Q: What does PW6B95-D3(BJ)//ωB97X-D3(BJ) give for the gas-phase ZrF4 + Al(C2H5)3 ligand-exchange product complex before dissociation into Zr(C2H5)F3 and Al(C2H5)2F (singlet state) (remark: not checked against measurements)?
A: The H(298 K) − ΣH(free reactants, 298 K) is -139.9 kJ/mol.

Q: What does ωB97M-V//ωB97X-D3(BJ) give for the product complex of the gas-phase reaction H2O + Si(OH)3(Si(OH)3) → SiH(OH)3 + Si(OH)4 (singlet; second reactant: a molecular model of an oxygen vacancy, which is an Si-Si bond; surface modeled: silica) (remark: not checked against measurements)?
A: The H(298 K) − ΣH(free reactants, 298 K) is -184.0 kJ/mol.